First-principles data

compound; space group; case; method; density of states within about 0.2 eV of the Fermi level [states/eV per atom]
TaCrP8; C2; -; r2SCAN meta-GGA; 0.240
hexagonal ScCo3B2; P6/mmm; under biaxial strain of +1.5% in the (11-20) plane; revPBE; 0.600